| compound | symmetry | theory | states at the Fermi level per eV per atom of its element (Ba 5d) | states at the Fermi level per eV per atom of its element (Ni 3d) | states at the Fermi level per eV per atom of its element (Al 3p) |
|---|---|---|---|---|---|
| BaNiAl6 | P4/mmm, tetragonal | r²SCAN | 0.36 | 0.17 | 0.23 |